DFT results

BiTeBr [P21/m] | MACE-MPA-0+D3(BJ) (machine-learned potential) | average volume per atom: 35.4 Å³ per atom
SrGe3Si [I4mm] | hybrid DFT (HSE06) | average volume per atom: 21.5 Å³ per atom
CuAg2 [I4/mmm, No. 139] | DFT (PBEsol) | lowest zone-center optical phonon frequency (negative if imaginary): 99.92 1/cm | phonon-induced electrical resistivity parallel to the basal plane at 300 K: 2.330 μΩ-cm | c-axis resistivity due to electron-phonon scattering at 300 K: 2.231 μΩ-cm | electron-phonon interaction constant lambda: 0.150 | 300 K electron mean free path: 37.13 nm
AtCl3 [Cmc2_1, No. 36] | rev-vdW-DF2 | lowest zone-center optical phonon frequency (negative if imaginary): 43.41 1/cm
ZnNaLi2F6 [I4/m, No. 87] | hybrid DFT (HSE06) | average volume per atom: 12.3 Å³ per atom
W3VCN3 [P-6m2, No. 187] | DFT (PBEsol) | lowest zone-center optical phonon frequency (negative if imaginary): 154.8 1/cm | phonon-induced electrical resistivity parallel to the basal plane at 300 K: 15.99 μΩ-cm | c-axis resistivity due to electron-phonon scattering at 300 K: 12.01 μΩ-cm | electron-phonon interaction constant lambda: 0.400 | 300 K electron mean free path: 7.845 nm
Sn5Si2C [P3m1, No. 156] | DFT (LDA) | average volume per atom: 25.0 Å³ per atom
Ca2KRbSb2 [P4mm, No. 99] | TPSSh | theoretical band gap: 2.16 eV